First-principles data

| formula | symmetry | system | theory | remark | result |
|---|---|---|---|---|---|
| Ga<sub>4</sub>YbMg(11-20) surface | P-6m2, hexagonal | 4.4 Å film | PBEsol | - | DOS within ~0.2 eV of E<sub>F</sub> 0.809 states/eV per atom |
| MoWTa<sub>2</sub>(110) surface | P4mm, tetragonal | 9.0 Å film | LDA | - | DOS within ~0.2 eV of E<sub>F</sub> 0.936 states/eV per atom |
| InAu | Cmcm, orthorhombic | - | HSE06 | - | DOS within ~0.2 eV of E<sub>F</sub> 0.270 states/eV per atom; mean carrier speed at the Fermi energy 12.87 10⁵ m/s |
| rock-salt CrN | Fm-3m | (001) surface, 6.1 Å film | PBEsol+SOC | not the ground state | DOS within ~0.2 eV of E<sub>F</sub> 1.141 states/eV per atom; largest atomic spin magnetic moment 2.681 μB; largest absolute orbital contribution to an atom's magnetic moment 0.041 μB |
| Sn<sub>6</sub>PdPt<sub>2</sub> | P-3m1, trigonal | - | r2SCAN | - | DOS within ~0.2 eV of E<sub>F</sub> 0.307 states/eV per atom |
| Ni<sub>3</sub>PtFe<sub>4</sub>(11-20) surface | R3m, rhombohedral | 5.1 Å film | PBEsol | - | DOS within ~0.2 eV of E<sub>F</sub> 1.273 states/eV per atom; DOS spin polarization near E<sub>F</sub> -63.59 % |
| CoIrSc<sub>2</sub>(110) surface | Fm-3m, cubic | 8.9 Å film | PBEsol | doubtful: the cells may be in different spin or electronic states, so their differences needn't come from the stated change | DOS within ~0.2 eV of E<sub>F</sub> 0.739 states/eV per atom |
| La2YRhPd2Sn3 | Amm2 | - | BEEF-vdW | - | DOS within ~0.2 eV of E<sub>F</sub> 0.485 states/eV per atom |
| Al<sub>4</sub>CuPt(100) surface | C2/m, monoclinic | 20.2 Å film | r2SCAN | - | DOS within ~0.2 eV of E<sub>F</sub> 0.359 states/eV per atom |
| Ti<sub>2</sub>MgC(11-20) surface | R3m, rhombohedral | 9.2 Å film | v2-sregTM | - | DOS within ~0.2 eV of E<sub>F</sub> 0.803 states/eV per atom |
| Mo<sub>2</sub>V(001) surface | I4/mmm, tetragonal | 9.2 Å film | HSE06 | - | DOS within ~0.2 eV of E<sub>F</sub> 1.137 states/eV per atom |
| Nb3WMo2 | - | (010) film, about 8 Å thick ({100} on the underlying tetragonal axes), with Cu for the outermost Mo | r2SCAN | - | DOS within ~0.2 eV of E<sub>F</sub> 0.851 states/eV per atom |
| Ti<sub>3</sub>SiC(001) surface | Pnma, orthorhombic | 5.9 Å film | HISS | - | DOS within ~0.2 eV of E<sub>F</sub> 0.614 states/eV per atom |
| Al<sub>5</sub>NiPd<sub>4</sub>(110) surface | P4/mmm, tetragonal | 8.5 Å film | PBEsol | - | DOS within ~0.2 eV of E<sub>F</sub> 0.427 states/eV per atom |
| Au<sub>3</sub>Ba<sub>2</sub> | R-3m, rhombohedral | - | PBEsol+D3 | - | DOS within ~0.2 eV of E<sub>F</sub> 0.515 states/eV per atom |
| InTi(110) surface | Pmma, orthorhombic | 10.2 Å film | PBEsol | - | DOS within ~0.2 eV of E<sub>F</sub> 1.077 states/eV per atom |
| Ti6CN2O3 | C2/m | (100) surface, 19.1 Å film | r²SCAN+D3(BJ)-ATM | - | DOS within ~0.2 eV of E<sub>F</sub> 0.457 states/eV per atom |
| PtRh<sub>8</sub> | - | (110) surface slab, about 11 Å thick ({100} on the underlying cubic axes), with Co for the outermost Rh | PBEsol | - | DOS within ~0.2 eV of E<sub>F</sub> 1.436 states/eV per atom; DOS spin polarization near E<sub>F</sub> -34.98 %; largest atomic spin magnetic moment 2.001 μB |
| CoIr<sub>2</sub>Ru<sub>2</sub> | R3m, rhombohedral | - | SOGGA | - | DOS within ~0.2 eV of E<sub>F</sub> 1.074 states/eV per atom; DOS spin polarization near E<sub>F</sub> -11.04 %; largest atomic spin magnetic moment 1.407 μB |
| Ni<sub>2</sub>Pt<sub>2</sub>CoSi<sub>4</sub>(11-20) surface | P3m1, trigonal | 7.8 Å film | vdW-DF2 | - | DOS within ~0.2 eV of E<sub>F</sub> 0.636 states/eV per atom |
| Y8InSe4 | I4/m | (101) surface, 7.5 Å film | r2SCAN | - | DOS within ~0.2 eV of E<sub>F</sub> 0.708 states/eV per atom |
| Hf2STe3 | C2/m | sheet, 2 layers | r²SCAN+SOC | - | DOS within ~0.2 eV of E<sub>F</sub> 0.158 states/eV per atom |
| HfCo2B2 | I4/mmm | (100) surface, 6.8 Å film | r2SCAN | - | DOS within ~0.2 eV of E<sub>F</sub> 0.624 states/eV per atom |
| Al<sub>2</sub>CuIr(110) surface | Cmme, orthorhombic | 6.4 Å film | r2SCAN | - | DOS within ~0.2 eV of E<sub>F</sub> 0.458 states/eV per atom |
| Ba2MoO4 | I4/mmm | (001) surface, 13.5 Å film | LDA | - | DOS within ~0.2 eV of E<sub>F</sub> 0.453 states/eV per atom |
| Al<sub>2</sub>Ag<sub>4</sub>La(100) surface | I4/mmm, tetragonal | 3.5 Å film | r2SCAN | doubtful | DOS within ~0.2 eV of E<sub>F</sub> 0.550 states/eV per atom |
| Pd<sub>4</sub>Pt<sub>5</sub>Rh(110) surface | P4/mmm, tetragonal | 3.9 Å film | vdW-DF-C09 | - | DOS within ~0.2 eV of E<sub>F</sub> 1.775 states/eV per atom |
| GaIr<sub>2</sub>W | P4/mmm, tetragonal | - | PBEsol | - | DOS within ~0.2 eV of E<sub>F</sub> 0.365 states/eV per atom; mean carrier speed at the Fermi energy 6.764 10⁵ m/s; arithmetic mean of the Voigt and Reuss shear moduli 131.7 GPa; aggregate Young's modulus Y (VRH) 342.8 GPa; C11 568.8 GPa; C12 130.8 GPa |
| CoPdNi2 | P3m1 | (11-20) surface, 3.9 Å film | r2SCAN | - | DOS within ~0.2 eV of E<sub>F</sub> 0.827 states/eV per atom; DOS spin polarization near E<sub>F</sub> -59.76 %; largest atomic spin magnetic moment 2.226 μB |
| Sc<sub>5</sub>C(11-20) surface | R-3m, rhombohedral | 6.5 Å film | r2SCAN | - | DOS within ~0.2 eV of E<sub>F</sub> 1.327 states/eV per atom |
| BiFr<sub>2</sub>F<sub>6</sub> | - | (10-11) surface slab, about 8 Å thick (on the ordered crystal's own axes), with Br for the outermost F | r²SCAN-L | - | DOS within ~0.2 eV of E<sub>F</sub> 0.238 states/eV per atom |
| GaFe<sub>5</sub>(100) surface | C2/m, monoclinic | 10.4 Å film | HSE06 | - | DOS within ~0.2 eV of E<sub>F</sub> 0.305 states/eV per atom; DOS spin polarization near E<sub>F</sub> -12.58 %; largest atomic spin magnetic moment 3.135 μB |